DFT results

We ran r2SCAN+U on BaInCrF6 (P3m1) and found that its 298 K rms displacement ⟨u_c²⟩^(1/2) of barium atoms is 0.108 angstrom, its rms displacement of Ba perpendicular to c at 298 K is 0.118 angstrom, its 298 K rms displacement ⟨u_c²⟩^(1/2) of indium atoms is 0.162 angstrom, its rms displacement of In perpendicular to c at 298 K is 0.137 angstrom, its 298 K rms displacement ⟨u_c²⟩^(1/2) of chromium atoms is 0.108 angstrom and its rms displacement of Cr perpendicular to c at 298 K is 0.087 angstrom.

We ran r²SCAN on X1-Nd2SiO5 and found that its static dielectric constant ε_0 is 12.7.